{"compound": "Na2Mn(CO3)(PO4)", "space_group": "P21/m", "method": "r2SCAN+U shifted to the HSE06 gap", "index of refraction at 13° to the a-axis for a wavelength of 589 nm": 1.63, "refractive index at 589 nm for light polarized along b": 1.83, "refractive index at 589 nm at 14° to the c axis": 1.93}
{"compound": "BaAg2SeS", "space_group": "I4cm, No. 108", "method": "r2SCAN+rVV10 shifted to the HSE06 gap", "ordinary index no at 589 nm (E ⊥ c)": 2.78, "refractive index for 589 nm light polarised parallel to the c-axis": 2.65}
{"compound": "LiLa2CuO2S2", "space_group": "P-4m2, No. 115", "method": "r2SCAN shifted to the HSE06 gap", "ordinary index no at 589 nm (E ⊥ c)": 2.44, "refractive index for 589 nm light polarised parallel to the c-axis": 2.35}
{"compound": "Rb5AgAs2", "space_group": "P63/mmc, No. 194", "method": "r2SCAN+rVV10 shifted to the HSE06 gap", "ordinary index no at 589 nm (E ⊥ c)": 2.68, "refractive index for 589 nm light polarised parallel to the c-axis": 3.90}
{"compound": "C9H5BrO2", "space_group": "P21, No. 4", "method": "r2SCAN+rVV10 shifted to the HSE06 gap", "refractive index na at 589 nm": 1.73, "refractive index at 589 nm for light polarized along b": 2.02, "refractive index at 589 nm normal to the ab plane": 2.11}
{"compound": "BaCl2", "space_group": "P-62m, No. 189", "method": "r2SCAN+rVV10 shifted to the HSE06 gap", "ordinary index no at 589 nm (E ⊥ c)": 1.81, "refractive index for 589 nm light polarised parallel to the c-axis": 1.79, "observed": "BaCl2 (monoclinic): refractive index 1.7361 (single value); BaCl2 (α, Pnma): refractive index 1.736"}
{"compound": "BaSr4Cu2N4", "space_group": "P4/ncc, No. 130", "method": "r2SCAN shifted to the HSE06 gap", "ordinary index no at 589 nm (E ⊥ c)": 2.57, "refractive index for 589 nm light polarised parallel to the c-axis": 3.77}
{"compound": "Cs2FeVS4", "space_group": "Fddd, No. 70", "method": "r2SCAN+rVV10 shifted to the HSE06 gap", "refractive index na at 589 nm": 2.78, "refractive index at 589 nm for light polarized along b": 2.15, "refractive index for 589 nm light polarised parallel to the c-axis": 2.11}
{"compound": "Rb2Pt(CN)4", "space_group": "Imma", "method": "r2SCAN shifted to the HSE06 gap", "refractive index na at 589 nm": 1.64, "refractive index at 589 nm for light polarized along b": 1.79, "refractive index for 589 nm light polarised parallel to the c-axis": 1.79}
{"compound": "PaF5", "space_group": "I4/m, No. 87", "method": "r2SCAN+rVV10 shifted to the HSE06 gap", "ordinary index no at 589 nm (E ⊥ c)": 1.62, "refractive index for 589 nm light polarised parallel to the c-axis": 1.52}
{"compound": "Cs2RbBAs2", "space_group": "C2/c", "method": "r2SCAN+rVV10 shifted to the HSE06 gap", "refractive index at 589 nm at 52° to the c axis": 2.16, "refractive index at 589 nm for light polarized along b": 2.16, "index of refraction at 31° to the a-axis for a wavelength of 589 nm": 3.26}
{"compound": "Cs2TiSeS2", "space_group": "Cmcm, No. 63", "method": "r2SCAN+rVV10 shifted to the HSE06 gap", "refractive index na at 589 nm": 2.29, "refractive index at 589 nm for light polarized along b": 2.47, "refractive index for 589 nm light polarised parallel to the c-axis": 3.13}